Computed values

When the 180° domain wall on (100) in polar orthorhombic (Pca21) Hf0.5Zr0.5O2 (with the tetragonal pattern reversed and the polar layers shifted by half a cell, cations ordered in planes that alternate along c) is calculated with r2SCAN+rVV10 (remark: not checked against measurements), the calculated bandgap energy (of a single domain, on the supercell's k-mesh) is 4.51 eV, the calculated bandgap energy (with the walls, on the supercell's k-mesh) is 4.24 eV, the ΔEv (relative to single domain) is 0.09 eV and the conduction band edge relative to a single domain's is -0.17 eV.
When O-deficient, Mg-doped monoclinic HfO2 (P21/c), 9.38% of cation sites holding Mg and 4.69% of O sites empty for charge neutrality (stress-free, one quasi-random Hf29Mg3O61 cell) is calculated with HSE06 on r2SCAN+rVV10 geometries (remark: not checked against measurements), the calculated bandgap energy (counting any defect levels) is 5.34 eV.
We ran HSE06 on r2SCAN+rVV10 geometries on planar-constrained hexagonal h-GaN with 4.17% of the cations replaced by Mg and 4.17% by Zr (stress-free, one quasi-random Ga44Mg2Zr2N48 cell) (remark: this method missed its lab check) and found that its calculated bandgap energy (counting any defect levels) is 2.68 eV.
When polar orthorhombic (Pca21) ZrO2 with Sc on 18.8% of the cation sites and compensating vacancies on 4.69% of the O sites (stress-free, one quasi-random Zr26Sc6O61 cell, uniform polarization reversal with oxygen crossing the cation planes, through Pbcm) is calculated with HSE06 on r2SCAN+rVV10 geometries (remark: a more distorted form of the stress-free polar phase is lower), the calculated bandgap energy (at the transition state) is 4.58 eV.
We ran HSE06 on r2SCAN+rVV10 geometries on La/V co-substituted rutile TiO2 (1 La and 1 V per 8 f.u., each replacing one Ti) (lowest arrangement found, stress-free, space group P1) (remark: not checked against measurements; the rutile cell is partly reconstructed) and found that its calculated bandgap energy is 3.71 eV.
We ran HSE06 on r2SCAN+rVV10 geometries on polar o-HfO2 with 12.5% of the cations replaced by In and 3.12% of the O sites left vacant as compensation (stress-free, one quasi-random Hf28In4O62 cell) (remark: not checked against measurements) and found that its calculated bandgap energy (counting any defect levels) is 4.96 eV.
We ran HSE06 on r2SCAN+rVV10 geometries on ZrO2:Sr (Pca2₁, Sr on 6.25% of cation sites, 3.12% of O sites vacant for charge balance), dopants filling adjacent (010) cation planes in turn (stress-free, Zr30Sr2O62 cell) (remark: not checked against measurements) and found that its calculated bandgap energy (counting any defect levels) is 4.95 eV.
When an anatase cell of 8 TiO2 units with 1 of its titanium atoms replaced by tin ((001) film at 0% biaxial strain, space group P-42m) is calculated with HSE06 on r2SCAN+rVV10 geometries (remark: not checked against measurements), the calculated bandgap energy is 3.74 eV.